Relaxed structures from a DFT study of Au on Ga's site at the Ga core of the 90° Shockley partial in GaAs (F-43m)

They can include metastable forms and reference structures, such as a clean host or a free molecule. Learned potentials proposed many of the starting structures, and made any amorphous part.

The defect in the dipole's cell (As288AuGa287, charge +1, net moment 1 μB), relaxed in r2SCAN:
576
Lattice="19.6274 -19.6999 0.0151 21.968 19.6999 -0.0305 0 0 16.0337" pbc="T T T"
As 20.469 -16.824 0.022
Ga 22.753 -15.992 0.024
As 15.684 -13.541 0.021
As 22.635 -13.533 0.012
Ga 18.002 -12.717 0.019
Ga 24.901 -12.645 0.01
As 10.982 -10.271 0.028
As 17.969 -10.256 0.012
Ga 13.316 -9.441 0.008
Ga 20.285 -9.434 0.007
As 20.32 -6.974 0.003
Ga 15.7 -6.163 0.001
Ga 29.509 -6.181 0.007
Ga 8.671 -6.048 0.022
As 29.566 -3.729 -0.007
As 8.659 -3.545 0.021
Ga 3.87 -2.867 0.024
Ga 1.23 0.428 0.03
Ga 13.928 0.459 -0.003
As 35.457 2.818 0.013
Ga 16.56 3.691 -0.012
Ga 37.769 3.701 0.001
Ga 9.8 3.965 -0.005
As 16.665 6.142 -0.005
As 30.599 6.092 0.022
As 23.577 6.171 -0.008
Ga 32.939 6.939 0.003
Ga 18.972 6.972 -0.008
Ga 25.915 6.985 -0.004
As 19.012 9.425 -0.002
As 12.149 9.46 -0.014
As 25.966 9.453 -0.002
Ga 14.446 10.24 0.019
Ga 21.317 10.259 -0.006
Ga 28.3 10.281 0.009
As 21.297 12.717 -0.005
As 28.31 12.764 -0.001
Ga 16.704 13.483 -0.011
Ga 23.605 13.545 -0.006
As 23.523 16.005 -0.009
Ga 18.871 16.802 -0.011
As 3.62 -0.401 0.069
Ga 30.591 3.605 0.063
As 14.417 12.67 0.055
Ga 31.884 -3.008 0.184
Au 8.267 0.568 0.379
As 32.443 -0.621 0.68
As 34.721 -0.61 1.761
Ga 10.407 0.699 1.79
As 28.764 -0.468 1.914
Ga 24.301 0.431 1.92
As 17.001 -16.823 2.024
Ga 19.303 -15.99 2.023
As 19.176 -13.537 2.018
As 26.038 -13.448 2.01
Ga 14.471 -12.763 2.025
Ga 21.477 -12.712 2.013
As 14.466 -10.28 2.02
As 21.438 -10.256 2.008
As 28.3 -10.199 1.999
Ga 30.618 -9.477 2.001
Ga 9.815 -9.414 2.032
Ga 16.798 -9.447 2.018
Ga 23.733 -9.413 2.007
As 30.61 -7.058 1.999
As 16.838 -6.976 2.019
As 23.762 -6.964 2
As 9.835 -6.919 2.029
Ga 19.172 -6.157 2.008
Ga 26.067 -6.154 1.993
Ga 12.19 -6.13 1.992
As 5.082 -3.673 2.03
As 12.275 -3.66 1.964
As 19.291 -3.695 2.008
As 26.157 -3.702 1.983
Ga 35.116 -3.026 2.008
Ga 14.666 -2.867 1.993
Ga 21.628 -2.855 1.99
Ga 28.466 -2.923 1.991
As 15.013 -0.42 1.998
As 21.935 -0.407 1.973
Ga 17.364 0.411 1.988
Ga 39.313 0.426 1.984
As 4.277 2.88 2.01
As 17.662 2.857 1.991
As 24.617 2.875 1.975
As 10.862 3.079 1.982
Ga 34.158 3.555 2.011
Ga 19.984 3.699 1.987
Ga 27 3.663 1.984
Ga 6.503 3.822 1.96
Ga 13.181 3.768 1.994
As 27.081 6.133 1.993
As 34.101 6.058 2
As 13.245 6.203 1.994
As 20.105 6.152 1.995
Ga 29.433 6.931 2.031
Ga 15.551 6.976 2.002
Ga 22.423 6.987 1.995
Ga 8.683 7.084 1.976
As 15.575 9.414 2.016
As 22.471 9.444 1.999
As 29.462 9.42 2.013
Ga 17.868 10.243 2.004
Ga 24.792 10.268 1.999
As 17.838 12.692 2.006
As 24.782 12.73 1.999
Ga 20.127 13.526 1.998
Ga 27.104 13.563 2.001
As 20.028 15.979 1.992
Ga 22.313 16.816 1.986
As 22.025 19.276 1.972
Ga 32.899 -6.288 2.102
Ga 7.423 -2.833 2.089
Ga 4.798 0.447 2.068
As 31.703 2.764 2.117
As 32.862 -3.865 2.211
As 7.205 -0.406 2.376
Ga 31.023 0.384 2.391
As 11.53 -0.36 3.744
As 38.1 -0.433 3.923
Ga 27.634 0.397 3.888
Ga 35.701 0.4 3.923
As 20.454 -16.828 4.026
Ga 22.739 -15.992 4.023
As 15.677 -13.555 4.024
As 22.619 -13.54 4.019
Ga 17.997 -12.728 4.018
Ga 24.893 -12.682 4.023
As 10.981 -10.283 4.031
As 17.969 -10.267 4.016
As 24.855 -10.244 4.015
Ga 13.307 -9.428 4.026
Ga 20.285 -9.441 4.011
Ga 27.145 -9.438 4.006
As 20.321 -6.982 4.006
As 27.151 -7.014 4.002
As 13.335 -6.942 4.02
Ga 29.466 -6.317 4.002
Ga 15.681 -6.131 4.024
Ga 22.631 -6.145 4.002
As 29.457 -3.908 3.98
As 36.237 -3.756 4.04
As 15.775 -3.658 4.037
As 22.744 -3.69 3.992
Ga 3.817 -2.88 4.014
Ga 18.146 -2.859 4.01
Ga 25.06 -2.867 3.983
Ga 11.114 -2.795 3.962
As 3.507 -0.419 3.986
As 18.424 -0.408 4.029
As 25.322 -0.416 3.959
Ga 1.165 0.42 3.992
Ga 13.883 0.434 3.984
Ga 20.8 0.424 3.99
As 28.137 2.822 4.011
As 35.421 2.845 4.002
As 14.248 2.876 3.979
As 21.116 2.87 3.986
As 7.541 3.008 4.007
Ga 16.558 3.691 3.997
Ga 23.461 3.699 3.982
Ga 37.758 3.685 3.988
Ga 9.781 3.9 4.016
As 16.662 6.142 4.006
As 23.578 6.159 3.992
As 9.816 6.308 3.98
Ga 32.939 6.922 4.013
Ga 12.127 7.027 3.999
Ga 18.968 6.969 4
Ga 25.916 6.974 3.995
As 19.007 9.42 4.005
As 25.963 9.443 3.999
As 12.131 9.452 4
Ga 14.441 10.205 4.028
Ga 21.309 10.253 4.003
Ga 28.297 10.274 4.012
As 21.282 12.708 4.002
As 28.306 12.757 4.006
Ga 16.692 13.496 4.017
Ga 23.586 13.53 3.997
As 23.484 15.987 3.992
Ga 18.859 16.815 3.988
Ga 8.676 -6.07 4.053
As 8.692 -3.573 4.075
Ga 30.567 3.603 4.114
As 30.589 6.088 4.062
As 14.426 12.629 4.066
Ga 31.673 -3.039 4.208
Ga 8.033 0.636 4.464
As 31.142 -0.635 4.683
Ga 10.243 0.64 5.527
As 28.85 -0.626 5.74
As 10.92 2.968 5.944
As 16.962 -16.836 6.027
Ga 19.269 -16.005 6.024
As 19.158 -13.549 6.026
As 26.027 -13.481 6.036
Ga 14.508 -12.726 6.034
Ga 21.459 -12.722 6.02
As 14.487 -10.257 6.024
As 21.426 -10.266 6.017
As 28.294 -10.215 6.012
Ga 30.607 -9.468 6.021
Ga 9.819 -9.437 6.042
Ga 16.813 -9.438 6.02
Ga 23.719 -9.425 6.015
As 16.852 -6.974 6.013
As 23.746 -6.979 6.009
As 30.602 -7.045 6.027
As 9.832 -6.948 6.047
Ga 19.181 -6.154 6.009
Ga 26.049 -6.185 6.008
Ga 12.166 -6.079 6.025
As 4.998 -3.725 6.021
As 19.301 -3.695 6.001
As 26.113 -3.743 5.996
As 12.21 -3.58 6.029
Ga 28.417 -3.027 5.967
Ga 21.634 -2.857 5.997
Ga 35.07 -2.92 6.03
Ga 7.294 -2.846 6.039
Ga 14.611 -2.793 6.049
As 34.766 -0.463 5.976
As 21.923 -0.408 5.99
Ga 17.242 0.422 6.034
Ga 24.26 0.439 5.977
Ga 39.249 0.408 5.95
As 4.218 2.879 6.029
As 17.664 2.86 6.001
As 24.594 2.881 5.994
Ga 19.989 3.69 5.993
Ga 26.964 3.687 5.989
Ga 34.236 3.668 6.046
Ga 6.464 3.781 6.021
Ga 13.206 3.751 5.992
As 20.105 6.147 6.002
As 27.066 6.147 6.006
As 34.154 6.133 6.017
As 13.249 6.188 5.992
Ga 29.416 6.95 6.045
Ga 15.55 6.978 6.014
Ga 22.423 6.972 5.998
Ga 8.676 7.062 5.991
As 15.573 9.415 6.033
As 22.463 9.429 6.004
As 29.453 9.427 6.023
Ga 17.867 10.239 6.01
Ga 24.78 10.243 6.004
As 17.837 12.684 6.015
As 24.751 12.701 6.002
Ga 20.12 13.533 6.003
Ga 27.066 13.519 6.001
As 20.015 15.988 5.998
Ga 22.299 16.819 5.992
As 21.988 19.279 5.956
Ga 32.9 -6.276 6.077
As 32.858 -3.853 6.145
As 14.82 -0.331 6.13
Ga 4.442 0.417 6.062
As 31.898 2.824 6.122
As 6.698 -0.442 6.173
Ga 32.478 0.429 6.406
As 10.14 -0.408 7.755
Ga 10.81 -2.801 7.948
As 25.476 -0.412 7.914
Ga 27.882 0.412 7.871
Ga 9.844 3.831 7.937
As 20.419 -16.832 8.038
Ga 22.697 -15.987 8.031
As 15.682 -13.555 8.038
As 22.608 -13.534 8.03
Ga 17.997 -12.726 8.034
Ga 24.882 -12.665 8.022
As 10.984 -10.284 8.048
As 17.969 -10.265 8.024
As 24.862 -10.226 8.02
Ga 13.31 -9.433 8.028
Ga 20.283 -9.438 8.021
Ga 27.161 -9.419 8.016
As 20.322 -6.978 8.014
As 27.179 -6.983 8.016
As 13.348 -6.949 8.009
Ga 8.595 -6.158 8.041
Ga 29.485 -6.213 8.025
Ga 15.696 -6.149 8.014
Ga 22.632 -6.138 8.011
As 29.522 -3.774 8.008
As 36.221 -3.76 8.024
As 8.508 -3.696 8.04
As 15.81 -3.686 8.002
As 22.753 -3.681 8.001
Ga 3.803 -2.893 8.033
Ga 18.169 -2.868 8.006
Ga 25.073 -2.851 7.996
As 18.455 -0.418 7.992
As 38.23 -0.433 7.997
Ga 35.892 0.348 7.998
Ga 1.076 0.41 8.041
Ga 20.798 0.426 7.983
As 35.445 2.805 8.031
As 7.618 2.902 7.997
As 21.112 2.871 8.002
As 28.176 2.851 7.969
As 14.341 3.001 8.008
Ga 23.453 3.704 8
Ga 37.753 3.685 8.02
Ga 16.626 3.758 8.007
As 30.598 6.089 8.043
As 16.698 6.191 8.017
As 23.568 6.158 8.007
As 9.825 6.252 7.975
Ga 32.943 6.925 8.027
Ga 12.129 7.013 7.991
Ga 18.995 6.997 8.008
Ga 25.905 6.963 8.013
As 12.131 9.436 8
As 19.017 9.442 8.015
As 25.942 9.423 8.014
Ga 14.431 10.231 8.035
Ga 28.271 10.235 8.028
Ga 21.317 10.262 8.008
As 21.279 12.714 8.009
As 28.245 12.7 8.015
Ga 16.685 13.501 8.013
Ga 23.582 13.528 8.007
As 23.472 15.982 8.003
Ga 18.853 16.807 8.007
As 3.398 -0.443 8.072
Ga 7.866 0.435 8.083
Ga 30.591 3.602 8.087
As 14.404 12.665 8.075
Ga 31.812 -3.003 8.177
Ga 13.839 0.621 8.258
As 32.302 -0.654 8.582
Ga 11.598 0.684 9.324
As 12.225 -3.56 9.909
As 34.698 -0.525 9.927
Ga 24.311 0.431 9.928
As 10.973 2.992 9.906
As 16.985 -16.833 10.049
Ga 19.28 -15.994 10.048
As 19.167 -13.54 10.039
As 26.032 -13.487 10.012
Ga 14.471 -12.772 10.041
Ga 21.464 -12.711 10.034
As 14.47 -10.288 10.028
As 21.432 -10.256 10.026
As 28.3 -10.235 10.012
Ga 16.802 -9.455 10.028
Ga 30.612 -9.483 10.014
Ga 23.724 -9.41 10.019
As 30.61 -7.062 10.016
As 16.846 -6.986 10.019
As 23.756 -6.962 10.015
As 9.834 -6.929 10.036
Ga 19.177 -6.161 10.017
Ga 26.06 -6.152 10.012
Ga 12.173 -6.065 9.983
As 5.013 -3.706 10.05
As 19.305 -3.7 10.008
As 26.148 -3.702 10.005
Ga 21.637 -2.854 10.002
Ga 28.457 -2.927 10.009
Ga 35.116 -2.923 10.041
Ga 14.666 -2.833 9.992
As 28.739 -0.472 9.954
As 21.95 -0.406 9.969
Ga 17.441 0.417 10.04
Ga 39.305 0.414 10.024
As 4.224 2.878 10.016
As 17.689 2.869 10.014
As 24.619 2.875 9.993
Ga 34.173 3.536 10.043
Ga 20.001 3.702 10.013
Ga 27.002 3.661 10.003
Ga 6.467 3.776 9.955
Ga 13.219 3.864 9.978
As 34.103 6.045 10.024
As 27.081 6.131 10.012
As 20.114 6.155 10.012
As 13.267 6.27 10.013
Ga 8.687 7.038 9.976
Ga 15.576 7.01 10.02
Ga 22.427 6.984 10.013
As 15.582 9.44 10.035
As 22.466 9.44 10.015
As 29.462 9.413 10.032
Ga 17.874 10.26 10.021
Ga 24.783 10.256 10.017
As 17.837 12.703 10.021
As 24.757 12.715 10.015
Ga 20.125 13.531 10.017
Ga 27.073 13.533 10.021
As 20.021 15.98 10.01
Ga 22.302 16.814 10.012
As 22.005 19.272 10.038
Ga 9.82 -9.423 10.051
Ga 32.893 -6.253 10.116
Ga 7.335 -2.889 10.082
As 6.897 -0.432 10.111
As 15.129 -0.409 10.052
Ga 4.532 0.423 10.051
As 31.712 2.745 10.131
Ga 29.435 6.923 10.054
As 32.865 -3.828 10.202
Ga 31.017 0.361 10.367
As 11.514 -0.317 11.717
Ga 27.618 0.401 11.915
Ga 35.841 0.397 11.912
Ga 9.87 3.804 11.917
As 15.685 -13.549 12.044
As 22.617 -13.536 12.037
Ga 18.001 -12.722 12.041
Ga 24.888 -12.676 12.017
As 17.972 -10.263 12.033
As 24.855 -10.239 12.017
Ga 13.308 -9.427 12.022
Ga 20.285 -9.438 12.03
Ga 27.15 -9.44 12.01
As 20.321 -6.981 12.023
As 27.154 -7.014 12.014
As 13.34 -6.94 11.992
Ga 29.468 -6.311 12.015
Ga 15.694 -6.153 12.02
Ga 8.676 -6.06 12.044
Ga 22.63 -6.142 12.019
As 29.464 -3.902 11.997
As 36.25 -3.751 12.041
As 15.805 -3.689 12.004
As 22.744 -3.688 12.011
As 8.7 -3.552 12.045
Ga 18.174 -2.871 12.012
Ga 25.059 -2.864 12.006
Ga 11.137 -2.776 11.97
As 18.533 -0.426 12.035
As 25.311 -0.413 11.983
As 38.201 -0.431 12.017
Ga 13.951 0.425 12.013
Ga 20.871 0.426 12.007
As 28.138 2.822 12.03
As 35.445 2.839 12.039
As 14.249 2.888 11.976
As 21.132 2.876 12.012
As 7.569 3.044 12.007
Ga 16.564 3.694 12.009
Ga 23.472 3.706 12.004
Ga 37.763 3.693 12.017
As 16.671 6.147 12.021
As 9.827 6.238 11.973
As 23.584 6.165 12.012
Ga 32.941 6.92 12.03
Ga 12.122 7.036 12.012
Ga 18.976 6.972 12.015
Ga 25.92 6.98 12.013
As 19.012 9.423 12.019
As 25.966 9.45 12.017
As 12.124 9.459 12.022
Ga 14.437 10.217 12.045
Ga 21.314 10.257 12.021
Ga 28.3 10.279 12.027
As 21.286 12.712 12.021
As 28.307 12.764 12.02
Ga 16.695 13.505 12.033
Ga 23.59 13.534 12.022
As 23.489 15.99 12.018
Ga 18.878 16.817 12.019
As 20.453 -16.826 12.051
Ga 22.735 -15.987 12.05
As 10.982 -10.284 12.051
Ga 3.822 -2.88 12.06
As 3.527 -0.416 12.1
Ga 1.181 0.423 12.06
Ga 7.539 0.652 12.134
Ga 30.576 3.584 12.127
As 30.595 6.077 12.083
As 14.424 12.644 12.077
Ga 31.683 -3.029 12.21
As 31.17 -0.627 12.72
As 28.862 -0.612 13.755
Ga 10.937 0.72 13.816
As 34.836 -0.464 13.945
As 19.169 -13.539 14.048
As 26.036 -13.432 14.028
Ga 14.51 -12.719 14.045
Ga 21.471 -12.715 14.046
As 14.486 -10.251 14.031
As 21.431 -10.26 14.037
As 28.308 -10.209 14.011
Ga 30.615 -9.451 14.042
Ga 16.814 -9.438 14.036
Ga 23.726 -9.421 14.026
As 16.852 -6.977 14.026
As 23.751 -6.974 14.024
As 30.611 -7.027 14.043
Ga 19.182 -6.158 14.027
Ga 26.056 -6.178 14.02
Ga 12.194 -6.123 14.011
As 5.073 -3.68 14.047
As 19.305 -3.701 14.019
As 26.126 -3.736 14.015
As 12.281 -3.644 13.986
Ga 28.431 -3.01 13.982
Ga 14.676 -2.866 14.021
Ga 21.638 -2.858 14.018
Ga 35.1 -2.925 14.029
Ga 7.39 -2.795 14.026
As 15.018 -0.415 14.034
As 21.944 -0.41 14.025
Ga 17.382 0.415 14.018
Ga 24.268 0.444 14.006
Ga 39.342 0.424 14.003
As 4.274 2.89 14.033
As 17.666 2.861 14.016
As 24.601 2.886 14.016
As 10.893 3.098 13.998
Ga 19.994 3.698 14.015
Ga 26.968 3.696 14.006
Ga 13.228 3.783 13.982
As 34.156 6.14 14.036
As 13.255 6.213 14.009
As 20.11 6.153 14.02
As 27.071 6.157 14.025
Ga 15.561 6.985 14.025
Ga 22.43 6.984 14.018
Ga 8.695 7.064 13.98
As 15.578 9.422 14.046
As 22.474 9.442 14.023
As 29.459 9.437 14.039
Ga 17.875 10.237 14.024
Ga 24.795 10.264 14.024
As 17.85 12.68 14.024
As 24.781 12.727 14.023
Ga 20.133 13.531 14.026
Ga 27.103 13.557 14.026
As 20.038 15.984 14.022
Ga 22.323 16.821 14.026
As 22.061 19.283 14.035
As 16.986 -16.827 14.056
Ga 19.29 -15.994 14.055
Ga 9.82 -9.418 14.055
As 9.842 -6.921 14.05
Ga 32.91 -6.262 14.093
Ga 4.706 0.445 14.084
As 31.917 2.812 14.148
Ga 34.252 3.677 14.056
Ga 6.496 3.846 14.064
Ga 29.421 6.956 14.059
As 32.879 -3.834 14.155
As 7.144 -0.347 14.249
Ga 32.587 0.429 14.416
As 11.495 -0.372 15.888
As 25.475 -0.411 15.94
Ga 27.877 0.418 15.883
Ga 35.947 0.38 15.923
As 24.875 -10.207 16.033
Ga 27.177 -9.404 16.022
As 13.354 -6.967 16.023
As 27.2 -6.962 16.025
Ga 22.634 -6.141 16.03
As 36.244 -3.78 16.022
As 15.819 -3.701 16.027
As 22.752 -3.683 16.024
Ga 18.176 -2.877 16.026
Ga 25.073 -2.851 16.013
Ga 11.087 -2.843 15.988
As 18.477 -0.427 16.025
As 38.257 -0.435 16.007
Ga 20.812 0.427 16.014
As 14.232 2.898 16.013
As 21.116 2.874 16.02
As 28.177 2.855 15.984
As 7.638 3.009 16.009
Ga 23.458 3.715 16.017
As 9.848 6.356 15.997
Ga 12.159 7.044 16.019
